Relaxed structures from a DFT study of these cases:
- an O vacancy with added S near the interface of amorphous Al2O3 on amorphous SiO2
- an O vacancy near the interface of amorphous Al2O3 on amorphous SiO2

They can include metastable forms and reference structures, such as a clean host or a free molecule. Learned potentials proposed many of the starting structures, and made any amorphous part.

A periodic cell (Al52O147SSi35, charge +3, net moment 1 μB), relaxed in r2SCAN:
235
Lattice="11 0 0 0 11 0 0 0 24.3453" pbc="T T T"
Al 2.444 8.344 0.038
Al 5.364 0.992 0.145
Al 2.531 2.919 0.138
O 2.897 6.337 0.179
Si 7.135 7.399 0.259
O 1.089 1.944 0.369
Si 8.918 5.134 0.4
O 4.241 8.67 0.373
O 4.087 2.152 0.531
Al 6.021 4.797 0.576
O 2.423 10.247 0.577
Al 0.946 0.196 0.716
Al 10.555 2.797 0.822
O 7.679 4.337 1.147
O 9.464 1.538 1.165
O 6.073 6.524 1.182
Al 9.848 7.766 1.222
O 8.087 8.274 1.295
O 9.612 6.026 1.611
Al 3.869 9.988 1.601
O 1.844 7.947 1.674
O 5.159 0.18 1.755
O 2.665 3.74 1.769
Al 2.402 6.27 1.92
O 5.469 4.092 2.08
Al 4.19 2.949 2.19
O 10.951 3.535 2.385
Al 8.528 1.243 2.547
O 0.665 10.842 2.461
O 10.493 8.548 2.595
Al 1.278 9.162 2.843
O 7.51 10.825 2.783
Al 5.442 6.751 2.912
Al 7.41 9.084 2.86
Al 7.15 4.089 2.986
Al 10.351 5.145 2.979
O 1.203 5.527 2.992
O 5.811 8.437 3.003
O 7.129 2.256 3.126
Al 1.546 3.675 3.204
O 3.697 6.415 3.174
O 3.096 9.834 3.172
Al 5.957 0.854 3.264
O 4.462 1.988 3.645
O 8.793 4.361 3.674
Al 0.38 0.86 3.859
O 9.646 1.302 3.939
O 1.704 1.986 3.888
O 6.392 5.594 3.937
O 8.378 8.512 4.206
O 10.127 6.283 4.307
Al 10.199 8.015 4.314
O 2.796 4.059 4.446
O 0.993 8.517 4.478
Al 3.905 10.235 4.671
O 5.606 10.803 4.707
Al 3.024 5.757 4.766
Al 3.204 2.333 4.989
Al 9.429 2.354 5.348
Al 9.14 5.15 5.324
O 10.876 3.325 5.374
O 0.367 10.882 5.397
O 3.086 0.522 5.601
O 3.553 8.777 5.633
O 4.398 5.74 5.829
Al 6.221 5.921 5.75
Al 7.904 8.16 5.899
O 8.367 3.595 6.037
O 8.031 6.35 6.021
Al 1.85 8.316 5.955
O 1.964 6.575 6.124
O 6.122 7.701 6.214
O 9.912 8.414 6.156
Al 6.439 0.015 6.285
Al 9.872 10.386 6.329
O 7.998 10.011 6.502
Al 1.684 0.156 6.566
O 9.576 1.177 6.655
O 6.574 1.619 6.745
O 3.534 2.954 6.703
O 10.295 5.437 6.717
Al 4.696 8.444 6.915
Al 10.988 3.885 7.007
O 6.088 4.585 7.021
Al 7.11 3.167 7.162
Al 4.316 4.563 7.259
O 1.653 9.516 7.342
O 5.555 9.941 7.302
Al 9.764 6.824 7.62
O 1.275 1.427 7.701
O 1.536 4.214 7.692
Al 1.803 5.937 7.831
O 8.496 8.048 8.241
O 10.047 10.45 8.184
Al 10.51 1.285 8.283
Al 2.519 2.802 8.267
O 3.512 5.89 8.33
Al 8.433 9.799 8.343
O 10.102 3.068 8.358
O 0.397 6.95 8.469
O 3.918 8.728 8.548
O 8.741 5.708 8.807
O 7.351 3.326 8.969
O 4.215 3.638 8.995
Al 2.344 9.369 9.022
Al 5.522 9.587 9.054
O 7.191 10.435 9.34
Al 8.983 4.031 9.354
Al 7.642 6.978 9.38
O 4.931 0.14 9.721
O 6.158 7.952 9.672
Al 5.81 3.684 9.823
O 1.879 2.701 9.95
O 2.337 10.825 10.01
Al 3.675 5.323 10.122
O 10.777 0.986 10.165
O 1.72 5.426 10.154
Al 0.658 6.839 10.238
O 1.834 8.194 10.317
O 5.601 5.323 10.371
Al 6.512 0.731 10.507
O 8.189 1.29 10.831
Al 1.562 1.23 10.855
O 9.771 4.113 10.915
S 9.159 9.512 10.896
O 5.844 2.437 11.1
O 7.749 6.723 11.12
O 3.95 6.844 11.141
Al 3.943 10.813 11.146
Si 9.566 0.618 11.2
Al 5.795 6.97 11.242
O 10.305 7.25 11.224
Al 1.478 3.947 11.28
Si 2.878 7.962 11.633
O 3.278 4.145 11.687
O 3.667 9.29 11.879
O 5.76 10.928 11.932
O 3.031 0.977 12.094
Si 8.999 7.004 12.146
O 0.876 2.342 12.211
O 7.562 3.968 12.204
Si 9.14 4.259 12.408
Si 6.377 2.992 12.605
O 0.84 4.957 12.587
O 10.054 0.68 12.719
O 1.921 7.374 12.766
O 6.01 7.767 12.794
O 9.202 5.728 13.074
O 8.577 8.271 13.095
O 5.27 3.911 13.33
Si 3.656 4.042 13.291
Si 10.749 2.022 13.377
Si 6.054 0.264 13.498
O 6.82 1.706 13.481
O 9.689 3.204 13.463
Si 1.572 5.983 13.573
Si 3.201 1.112 13.736
Si 7.049 8.435 13.81
O 3.08 2.699 14.013
O 3.006 5.32 14.042
O 6.896 10.04 14.085
O 4.623 0.501 14.192
O 2.094 0.207 14.46
O 0.591 6.422 14.749
O 0.113 1.708 14.894
O 7.096 7.74 15.251
Si 1.05 0.617 15.638
Si 10.944 6.531 16.211
O 0.244 10.357 16.183
O 9.774 5.431 16.445
O 10.295 7.998 16.46
O 1.844 1.32 16.824
Si 6.88 7.86 16.858
O 5.394 7.333 17.199
O 1.135 6.301 17.263
Si 10.674 9.329 17.296
O 7.107 9.434 17.293
O 8.143 1.191 17.614
O 1.758 3.771 17.631
O 7.783 6.733 17.578
Si 8.816 5.51 17.758
O 3.21 8.36 17.922
O 8.158 4.016 17.955
Si 1.901 2.256 18.119
O 9.448 9.99 18.093
Si 7.965 10.595 18.095
Si 1.884 5.264 18.226
O 3.434 5.727 18.25
Si 4.23 7.146 18.277
O 0.704 8.95 18.465
Si 7.989 2.524 18.591
O 3.319 2.012 18.863
O 9.731 6.036 18.998
Si 2.203 9.003 19.003
O 0.754 1.801 19.203
O 6.512 2.279 19.25
O 2.579 10.533 19.259
O 7.283 10.762 19.569
O 1.136 5.241 19.679
O 4.748 7.291 19.825
Si 3.328 0.786 19.923
O 9.046 2.452 19.851
O 4.822 0.373 20.241
Si 6.319 0.935 20.159
Si 10.701 5.737 20.257
O 2.361 8.124 20.358
Si 0.812 1.429 20.788
Si 3.702 7.519 21.049
O 9.785 4.703 21.098
O 10.932 0.148 21.242
O 2.38 1.232 21.193
Si 9.568 3.138 21.228
O 0.001 6.856 21.352
O 0.05 2.585 21.629
O 6.611 1.345 21.674
O 3.402 6.184 21.898
O 4.325 8.611 22.066
O 9.964 9.012 22.067
O 8.534 2.857 22.437
Si 10.113 10.556 22.522
Si 0.04 7.886 22.572
O 8.676 0.243 22.733
Si 7.701 1.523 22.833
O 1.542 8.33 22.929
O 2.5 4.066 23.237
Si 3.454 5.353 23.277
Si 5.088 9.136 23.353
O 5.146 10.71 23.388
O 6.512 8.368 23.516
O 4.976 4.886 23.6
O 8.014 6.217 23.887
O 10.869 10.542 23.923
O 10.428 7.438 23.999
O 6.892 1.736 24.21
O 10.027 4.155 24.196

A periodic cell (Al52O147SSi35, charge +3, net moment 1 μB), relaxed in r2SCAN:
235
Lattice="11 0 0 0 11 0 0 0 24.3453" pbc="T T T"
Al 2.431 8.361 0.034
Al 5.349 1.005 0.133
Al 2.509 2.92 0.139
O 2.89 6.335 0.167
Si 7.141 7.411 0.239
O 1.064 1.95 0.384
Si 8.911 5.141 0.406
O 4.226 8.681 0.352
O 4.068 2.159 0.53
Al 6.017 4.803 0.58
O 2.403 10.256 0.601
Al 0.923 0.204 0.75
Al 10.533 2.806 0.836
O 9.447 1.548 1.2
O 7.672 4.349 1.162
O 6.075 6.538 1.162
Al 9.86 7.766 1.211
O 8.106 8.295 1.254
O 9.599 6.033 1.621
Al 3.874 9.989 1.602
O 5.156 0.196 1.747
O 1.862 7.957 1.676
O 2.639 3.741 1.771
Al 2.396 6.274 1.904
O 5.452 4.106 2.083
Al 4.172 2.961 2.186
O 10.921 3.563 2.394
O 0.642 10.859 2.499
Al 8.513 1.274 2.59
O 10.531 8.533 2.58
Al 7.424 9.102 2.814
Al 1.286 9.178 2.841
O 7.506 10.846 2.8
Al 5.44 6.789 2.884
O 5.813 8.476 2.943
Al 7.13 4.118 2.998
Al 10.332 5.166 3.001
O 1.198 5.544 2.993
O 7.104 2.283 3.141
O 3.698 6.433 3.147
Al 1.521 3.683 3.208
O 3.088 9.853 3.173
Al 5.936 0.869 3.27
O 4.419 1.995 3.641
O 8.765 4.415 3.712
Al 0.334 0.855 3.914
O 1.644 2.007 3.925
O 6.382 5.637 3.917
O 9.626 1.377 3.977
O 8.41 8.423 4.094
O 10.152 6.298 4.338
Al 10.21 8.034 4.311
O 2.775 4.074 4.442
O 0.981 8.583 4.502
Al 3.016 5.776 4.726
Al 3.869 10.305 4.67
O 5.559 10.838 4.708
Al 3.169 2.355 4.996
Al 9.421 2.412 5.397
O 10.858 3.402 5.423
Al 9.118 5.225 5.373
O 0.261 10.908 5.477
O 3.018 0.559 5.61
Al 6.198 5.984 5.724
O 3.564 8.857 5.655
O 4.381 5.755 5.793
Al 7.867 8.244 5.78
O 7.989 6.427 6.04
Al 1.877 8.371 5.956
O 8.376 3.668 6.093
O 1.978 6.622 6.084
O 6.089 7.776 6.109
O 7.996 10.058 6.135
Al 6.509 0.032 6.242
O 9.873 8.388 6.213
Al 9.715 10.432 6.452
Al 1.619 0.187 6.586
O 9.52 1.259 6.727
O 6.547 1.661 6.668
O 3.525 2.994 6.71
O 10.282 5.549 6.76
Al 4.749 8.564 6.908
Al 10.976 3.999 7.037
O 6.077 4.635 6.978
Al 7.055 3.199 7.123
Al 4.326 4.594 7.227
O 1.674 9.548 7.365
O 5.704 9.976 7.353
Al 9.9 7.037 7.595
O 1.276 1.491 7.714
O 1.539 4.276 7.718
Al 1.874 5.992 7.774
Al 10.509 1.367 8.262
Al 2.519 2.847 8.269
O 3.562 5.925 8.309
O 10.097 10.543 8.251
O 10.114 3.165 8.399
O 0.53 7.018 8.452
O 3.992 8.79 8.549
O 8.823 8.155 8.596
O 7.267 3.394 8.93
O 8.812 5.708 8.887
O 4.211 3.667 9.018
Al 2.422 9.418 9.012
Al 5.692 9.545 9.076
Al 8.882 4.036 9.29
Al 8.95 9.765 9.303
Al 7.746 7.003 9.382
O 6.177 7.814 9.57
O 5.048 0.122 9.736
O 7.312 10.172 9.671
Al 5.778 3.65 9.884
O 1.936 2.742 9.995
O 2.387 10.877 10.007
O 10.806 1.248 10.137
Al 3.735 5.377 10.094
O 1.802 5.459 10.18
Al 0.749 6.884 10.216
O 8.221 1.364 10.32
O 1.894 8.253 10.323
Al 6.612 0.641 10.536
O 5.604 5.277 10.467
Al 1.606 1.253 10.877
Si 9.55 1.787 11.034
O 9.523 3.549 11.059
O 7.77 6.728 11.121
O 3.992 6.892 11.119
O 10.319 7.298 11.118
O 5.967 2.475 11.214
Al 5.842 6.952 11.217
Al 4.018 10.842 11.15
Al 1.629 3.98 11.289
S 10.239 9.768 11.286
Si 2.927 7.998 11.643
O 3.348 4.144 11.765
O 3.687 9.336 11.917
O 5.795 10.967 11.989
O 3.089 1.008 12.101
Si 9.031 7.082 12.087
O 0.876 2.276 12.288
O 9.601 1.232 12.539
O 0.844 4.96 12.513
O 7.588 3.989 12.623
Si 9.155 4.24 12.664
O 1.944 7.362 12.736
Si 6.363 2.98 12.765
O 6.038 7.773 12.762
O 9.344 5.779 12.946
O 8.599 8.298 13.055
Si 10.713 2.044 13.449
Si 3.636 4.024 13.383
O 5.238 3.866 13.491
Si 1.542 5.984 13.546
Si 6.066 0.242 13.567
O 6.837 1.679 13.596
Si 3.209 1.095 13.754
O 9.97 3.435 13.76
Si 7.088 8.417 13.79
O 3.024 2.674 14.068
O 2.936 5.299 14.092
O 6.894 10.006 14.131
O 4.626 0.501 14.238
O 2.11 0.154 14.44
O 0.515 6.428 14.68
O 10.919 1.319 14.832
O 7.122 7.683 15.216
Si 1.046 0.463 15.626
Si 10.915 6.479 16.174
O 0.426 10.146 16.247
O 9.754 5.37 16.408
O 10.241 7.92 16.489
O 1.73 1.357 16.741
Si 6.883 7.821 16.819
O 1.149 6.245 17.168
O 5.378 7.346 17.159
Si 10.685 9.216 17.345
O 7.147 9.391 17.252
O 7.751 6.672 17.548
O 8.148 1.157 17.582
O 1.743 3.75 17.633
Si 8.801 5.467 17.73
O 8.146 3.974 17.927
O 3.18 8.332 17.922
Si 1.856 2.223 18.081
O 9.481 9.989 18.063
Si 7.981 10.561 18.061
Si 1.887 5.252 18.189
O 3.438 5.708 18.206
Si 4.228 7.133 18.248
Si 7.982 2.485 18.567
O 0.654 8.792 18.552
O 3.292 1.932 18.77
O 9.729 6.011 18.953
Si 2.174 8.941 19.023
O 0.729 1.762 19.181
O 6.503 2.232 19.214
O 2.507 10.49 19.239
O 7.279 10.718 19.526
O 1.141 5.281 19.64
O 9.042 2.427 19.822
O 4.759 7.262 19.794
Si 3.305 0.737 19.866
Si 6.306 0.885 20.118
O 4.804 0.323 20.171
Si 10.696 5.741 20.224
O 2.383 8.09 20.381
Si 0.807 1.403 20.772
Si 3.737 7.493 21.038
O 2.386 1.225 21.143
O 9.8 4.687 21.059
Si 9.563 3.126 21.195
O 10.954 0.118 21.265
O 10.976 6.865 21.323
O 6.603 1.282 21.633
O 0.042 2.564 21.602
O 3.433 6.165 21.892
O 4.356 8.599 22.041
O 9.944 9.005 22.102
O 8.509 2.86 22.389
Si 10.112 10.552 22.544
Si 0.033 7.872 22.564
O 8.685 0.261 22.735
Si 7.682 1.523 22.792
O 1.531 8.334 22.924
O 2.487 4.064 23.234
Si 3.453 5.343 23.276
Si 5.084 9.144 23.339
O 5.12 10.719 23.38
O 6.513 8.387 23.507
O 4.969 4.868 23.607
O 8.013 6.216 23.879
O 10.442 7.395 23.994
O 10.851 10.534 23.958
O 6.867 1.756 24.164
O 10.005 4.151 24.195

A periodic cell (Al52O147SSi35, charge +3, net moment 1 μB), relaxed in r2SCAN:
235
Lattice="11 0 0 0 11 0 0 0 24.3453" pbc="T T T"
Al 2.435 8.382 0.04
Al 5.359 1.034 0.134
Al 2.518 2.95 0.14
O 2.899 6.371 0.185
Si 7.124 7.438 0.244
O 1.072 1.978 0.368
Si 8.901 5.171 0.399
O 4.228 8.718 0.37
O 4.085 2.197 0.523
Al 6.013 4.84 0.581
O 2.398 10.289 0.581
Al 0.919 0.232 0.731
Al 10.542 2.835 0.814
O 9.46 1.573 1.185
O 7.667 4.37 1.153
O 6.071 6.567 1.184
Al 9.84 7.801 1.214
O 8.085 8.328 1.257
O 9.58 6.066 1.616
Al 3.854 10.037 1.593
O 5.15 0.226 1.745
O 1.871 7.987 1.687
O 2.645 3.754 1.78
Al 2.406 6.308 1.925
O 5.453 4.142 2.088
Al 4.182 2.987 2.184
O 10.923 3.571 2.384
O 0.64 10.878 2.479
Al 8.515 1.287 2.567
O 10.52 8.561 2.581
Al 7.413 9.12 2.83
Al 1.277 9.201 2.843
O 7.503 10.864 2.787
O 1.181 5.551 2.949
Al 5.449 6.794 2.92
Al 7.138 4.137 2.994
Al 10.335 5.186 2.972
O 5.811 8.482 2.995
O 7.112 2.303 3.126
Al 1.522 3.702 3.214
O 3.701 6.441 3.191
O 3.078 9.892 3.164
Al 5.94 0.896 3.259
O 4.432 2.03 3.641
O 8.781 4.43 3.688
Al 0.345 0.875 3.891
O 1.662 2.018 3.909
O 9.63 1.381 3.953
O 6.393 5.635 3.951
O 8.402 8.442 4.105
O 10.171 6.31 4.321
Al 10.204 8.048 4.309
O 2.765 4.093 4.462
O 0.982 8.576 4.493
Al 3.88 10.31 4.658
O 5.564 10.873 4.693
Al 3.068 5.775 4.785
Al 3.179 2.364 4.992
Al 9.441 2.42 5.367
O 10.882 3.404 5.383
Al 9.158 5.224 5.353
O 0.267 10.916 5.445
O 3.024 0.559 5.6
O 3.559 8.833 5.602
O 4.435 5.725 5.847
Al 6.251 5.963 5.775
Al 7.892 8.259 5.808
Al 1.873 8.355 5.945
O 8.038 6.43 6.04
O 8.398 3.677 6.055
O 2.015 6.616 6.12
Al 6.495 0.073 6.236
O 6.122 7.753 6.172
O 9.865 8.399 6.187
O 7.977 10.083 6.157
Al 9.715 10.462 6.41
Al 1.621 0.172 6.562
O 9.543 1.287 6.707
O 6.554 1.692 6.705
O 3.547 2.981 6.715
O 10.314 5.524 6.749
Al 4.726 8.534 6.859
Al 0.001 3.965 7.013
O 6.135 4.63 7.086
Al 7.157 3.199 7.164
Al 4.36 4.567 7.281
O 1.673 9.538 7.343
O 5.593 10.014 7.27
Al 9.815 6.998 7.582
O 1.292 1.451 7.719
O 1.559 4.259 7.695
Al 1.845 5.98 7.82
Al 2.516 2.826 8.243
O 10.058 10.54 8.196
Al 10.529 1.334 8.29
O 10.187 3.13 8.406
O 3.538 5.877 8.36
O 0.469 7.023 8.454
O 8.667 8.234 8.46
O 3.97 8.735 8.5
O 8.778 5.805 8.788
O 7.474 3.35 8.972
O 4.302 3.64 9.021
Al 2.398 9.369 8.992
Al 5.598 9.627 8.986
Al 8.741 9.863 9.115
Al 9.068 4.148 9.336
O 7.203 10.714 9.327
Al 7.736 7.083 9.395
O 4.811 0.048 9.736
O 6.233 8.047 9.674
Al 5.924 3.747 9.778
O 1.913 2.731 9.948
Al 3.729 5.326 10.132
O 2.338 10.779 10.066
O 10.888 0.867 10.214
O 1.722 5.464 10.199
Al 0.674 6.896 10.224
O 1.919 8.197 10.311
O 5.677 5.352 10.393
Al 6.278 0.704 10.458
Al 1.618 1.258 10.841
O 9.132 9.933 10.806
O 9.832 4.201 10.918
O 6.081 2.421 11.029
O 7.806 6.823 11.127
O 4.03 6.87 11.138
Al 5.881 7.019 11.243
O 10.354 7.429 11.198
Al 3.876 10.734 11.201
Al 1.483 3.973 11.269
Si 10.135 10.991 11.369
Si 2.918 7.926 11.643
O 3.308 4.161 11.669
O 5.719 10.952 11.951
O 3.07 1.015 12.095
Si 9.058 7.185 12.133
O 3.595 9.28 12.054
O 0.834 2.279 12.206
O 7.646 4.021 12.227
Si 9.22 4.398 12.418
O 9.61 0.959 12.533
Si 6.485 3.011 12.595
O 0.888 4.877 12.657
O 1.926 7.295 12.722
S 0.391 9.704 12.691
O 6.056 7.817 12.795
O 9.28 5.874 13.033
O 8.611 8.375 13.129
Si 10.606 2.059 13.285
O 5.307 3.865 13.267
Si 3.696 4.061 13.267
O 6.899 1.703 13.438
Si 6.073 0.293 13.513
O 9.764 3.38 13.522
Si 1.609 5.941 13.603
Si 3.224 1.171 13.739
Si 7.104 8.475 13.823
O 3.072 2.751 14.005
O 3.086 5.348 14.034
O 6.883 10.075 14.119
O 4.656 0.602 14.21
O 2.121 0.249 14.461
O 10.935 1.487 14.734
O 0.648 6.428 14.772
O 7.097 7.767 15.259
Si 0.987 0.61 15.586
Si 10.956 6.536 16.222
O 0.317 10.287 16.154
O 9.789 5.434 16.441
O 10.284 7.995 16.443
O 1.674 1.448 16.738
Si 6.881 7.881 16.861
O 5.396 7.355 17.21
O 1.138 6.344 17.286
Si 10.676 9.316 17.289
O 7.11 9.456 17.297
O 8.143 1.222 17.597
O 1.734 3.825 17.64
O 7.793 6.753 17.571
Si 8.822 5.532 17.753
O 8.157 4.041 17.942
O 3.205 8.384 17.924
O 9.461 10.037 18.042
Si 1.837 2.297 18.086
Si 7.969 10.627 18.079
Si 1.884 5.305 18.253
O 3.437 5.755 18.268
Si 4.232 7.178 18.287
O 0.682 8.932 18.474
Si 7.985 2.552 18.582
O 3.28 1.992 18.752
O 9.746 6.061 18.984
Si 2.185 9.009 19.003
O 0.721 1.827 19.188
O 6.505 2.309 19.229
O 2.534 10.548 19.246
O 7.291 10.797 19.555
O 1.139 5.275 19.703
O 9.039 2.481 19.842
O 4.748 7.328 19.834
Si 3.308 0.81 19.863
Si 6.309 0.964 20.135
O 4.807 0.406 20.173
Si 10.693 5.768 20.262
O 2.35 8.137 20.358
Si 0.806 1.464 20.777
O 2.389 1.298 21.138
O 9.768 4.738 21.094
Si 3.694 7.549 21.052
Si 9.558 3.172 21.22
O 10.967 0.164 21.254
O 10.987 6.894 21.351
O 0.041 2.617 21.615
O 6.586 1.36 21.655
O 3.4 6.216 21.904
O 4.3 8.655 22.064
O 9.95 9.042 22.084
O 8.514 2.895 22.42
Si 10.111 10.59 22.518
Si 0.028 7.915 22.578
O 8.678 0.289 22.7
Si 7.686 1.556 22.803
O 1.527 8.371 22.936
O 2.488 4.103 23.245
Si 3.448 5.385 23.283
Si 5.072 9.177 23.347
O 5.13 10.75 23.381
O 6.49 8.398 23.499
O 4.969 4.917 23.604
O 7.993 6.244 23.879
O 10.836 10.578 23.941
O 10.425 7.442 24.001
O 6.891 1.765 24.19
O 10.01 4.193 24.196

A periodic cell (Al52O147SSi35, charge +3, net moment 1 μB), relaxed in r2SCAN:
235
Lattice="11 0 0 0 11 0 0 0 24.3453" pbc="T T T"
Al 2.428 8.367 0.04
Al 5.336 1.005 0.133
Al 2.488 2.918 0.135
O 2.885 6.337 0.179
Si 7.117 7.413 0.234
O 1.046 1.941 0.37
Si 8.887 5.146 0.39
O 4.224 8.687 0.353
O 4.051 2.16 0.517
Al 5.989 4.81 0.56
O 2.406 10.259 0.592
Al 0.92 0.194 0.747
Al 10.511 2.792 0.82
O 7.645 4.35 1.136
O 9.423 1.536 1.17
O 6.058 6.537 1.165
Al 9.835 7.785 1.211
O 8.078 8.303 1.248
O 9.57 6.047 1.6
Al 3.864 9.986 1.612
O 5.139 0.198 1.745
O 1.86 7.958 1.681
O 2.615 3.723 1.774
Al 2.391 6.277 1.917
O 5.424 4.105 2.061
Al 4.151 2.95 2.178
O 10.893 3.536 2.391
O 0.638 10.838 2.49
Al 8.501 1.252 2.566
O 10.517 8.524 2.591
Al 7.397 9.089 2.828
O 7.487 10.833 2.795
Al 10.335 5.162 2.939
O 1.156 5.527 2.94
Al 5.424 6.772 2.901
Al 1.28 9.161 2.861
Al 7.092 4.104 2.968
O 5.786 8.461 2.955
O 7.101 2.28 3.12
Al 1.498 3.665 3.214
O 3.681 6.408 3.181
O 3.077 9.839 3.177
Al 5.922 0.866 3.27
O 4.415 2.002 3.635
O 8.747 4.454 3.651
Al 0.33 0.834 3.903
O 1.639 1.987 3.91
O 6.373 5.602 3.921
O 9.614 1.346 3.954
O 8.382 8.383 4.091
O 10.136 6.27 4.302
Al 10.192 8.029 4.323
O 2.735 4.064 4.452
O 0.983 8.524 4.507
Al 3.867 10.264 4.684
O 5.548 10.832 4.695
Al 3.043 5.745 4.79
Al 3.163 2.328 4.995
Al 9.414 2.35 5.394
O 10.837 3.371 5.368
Al 9.13 5.164 5.354
O 0.255 10.876 5.448
O 2.998 0.521 5.596
O 3.565 8.796 5.639
O 4.425 5.678 5.816
Al 6.231 5.932 5.764
Al 7.884 8.212 5.81
O 8.361 3.625 6.016
O 8.017 6.379 6.004
Al 1.875 8.319 5.975
O 2.005 6.576 6.128
O 7.988 10.04 6.121
Al 6.501 0.019 6.236
O 6.108 7.717 6.161
O 9.854 8.349 6.176
Al 9.712 10.423 6.418
Al 1.605 0.139 6.585
O 6.578 1.651 6.647
O 9.524 1.238 6.727
O 3.545 2.943 6.69
O 10.312 5.48 6.695
Al 4.739 8.516 6.912
Al 0.003 3.926 7.01
O 6.124 4.596 7.042
Al 7.126 3.162 7.169
Al 4.359 4.528 7.271
O 5.65 9.966 7.303
O 1.667 9.505 7.359
Al 9.819 6.906 7.599
O 1.265 1.451 7.698
O 1.567 4.22 7.669
Al 1.865 5.935 7.849
O 10.096 10.509 8.193
Al 10.512 1.338 8.312
Al 2.536 2.792 8.257
O 3.571 5.862 8.33
O 10.135 3.125 8.367
O 0.456 6.945 8.453
O 8.694 8.096 8.452
O 3.979 8.755 8.534
O 8.743 5.682 8.737
O 7.379 3.285 8.974
O 4.254 3.594 8.983
Al 2.409 9.376 9.025
Al 5.678 9.572 9.042
Al 8.886 9.687 9.134
Al 8.992 4.047 9.369
Al 7.692 6.949 9.359
O 7.316 10.311 9.477
O 6.181 7.871 9.605
O 5.035 0.108 9.726
Al 5.838 3.623 9.845
O 1.923 2.712 9.946
O 2.391 10.849 9.992
Al 3.733 5.303 10.128
O 1.77 5.417 10.127
O 10.812 1.113 10.213
Al 0.691 6.824 10.226
O 1.889 8.169 10.301
O 5.624 5.263 10.396
Al 6.602 0.641 10.556
Al 1.622 1.249 10.867
O 8.245 1.218 10.903
O 9.766 4.125 10.937
S 10.184 9.631 10.994
O 5.902 2.396 11.132
O 7.759 6.704 11.097
O 3.991 6.828 11.135
Al 4.01 10.815 11.13
Al 5.841 6.939 11.223
O 10.294 7.138 11.171
Si 9.653 0.66 11.32
Al 1.524 3.954 11.27
Si 2.931 7.957 11.619
O 3.314 4.137 11.69
O 3.703 9.292 11.852
O 5.771 10.915 11.976
O 3.073 0.967 12.091
Si 8.998 7.031 12.127
O 0.95 2.396 12.239
O 7.614 3.921 12.277
Si 9.169 4.307 12.445
O 0.883 5.021 12.534
Si 6.412 2.957 12.638
O 1.983 7.401 12.78
O 6.029 7.748 12.777
O 10.056 0.851 12.85
O 8.578 8.309 13.027
O 9.178 5.778 13.094
O 5.303 3.896 13.341
Si 3.695 4.028 13.293
Si 10.836 2.151 13.444
Si 6.064 0.237 13.54
O 6.826 1.681 13.542
O 9.827 3.369 13.548
Si 1.622 6.006 13.562
Si 3.226 1.097 13.735
Si 7.091 8.421 13.777
O 3.118 2.686 14.019
O 3.031 5.305 14.041
O 6.898 10.012 14.123
O 4.626 0.471 14.229
O 2.089 0.211 14.444
O 0.632 6.408 14.744
O 0.229 1.84 14.96
O 7.121 7.714 15.229
Si 1.084 0.65 15.642
Si 10.966 6.531 16.193
O 0.21 10.417 16.156
O 9.786 5.442 16.432
O 10.336 8.009 16.426
Si 6.892 7.849 16.821
O 1.918 1.264 16.857
O 5.41 7.313 17.197
O 1.136 6.286 17.267
O 7.108 9.422 17.273
Si 10.683 9.352 17.253
O 8.159 1.18 17.598
O 1.746 3.74 17.642
O 7.795 6.732 17.571
Si 8.826 5.504 17.74
O 8.17 4.008 17.933
O 3.215 8.324 17.899
Si 1.92 2.228 18.133
O 9.446 9.965 18.073
Si 7.968 10.584 18.071
Si 1.885 5.24 18.22
O 3.44 5.697 18.235
Si 4.239 7.115 18.267
O 0.729 8.994 18.419
Si 8.001 2.516 18.569
O 3.327 2.026 18.911
O 9.731 6.016 18.996
Si 2.219 9.001 18.972
O 0.766 1.747 19.205
O 6.524 2.271 19.229
O 2.638 10.518 19.235
O 7.289 10.752 19.547
O 1.145 5.233 19.678
O 9.058 2.454 19.833
O 4.734 7.272 19.82
Si 3.346 0.772 19.937
Si 6.337 0.93 20.143
O 4.841 0.37 20.254
Si 10.709 5.729 20.252
O 2.348 8.12 20.331
Si 0.815 1.398 20.794
Si 3.683 7.518 21.038
O 9.8 4.692 21.101
O 2.377 1.174 21.207
Si 9.579 3.126 21.216
O 10.905 0.15 21.283
O 0 6.856 21.342
O 0.069 2.581 21.611
O 6.638 1.345 21.651
O 3.371 6.191 21.895
O 4.303 8.624 22.043
O 9.952 9.005 22.077
O 8.563 2.83 22.434
Si 0.037 7.88 22.567
Si 10.091 10.541 22.561
O 8.653 0.222 22.777
Si 7.695 1.519 22.838
O 1.538 8.335 22.921
O 2.468 4.071 23.237
Si 3.426 5.356 23.272
Si 5.068 9.15 23.331
O 5.135 10.724 23.368
O 6.486 8.371 23.486
O 4.951 4.889 23.579
O 7.995 6.225 23.865
O 10.435 7.426 23.997
O 10.847 10.511 23.962
O 6.856 1.763 24.19
O 10 4.163 24.204
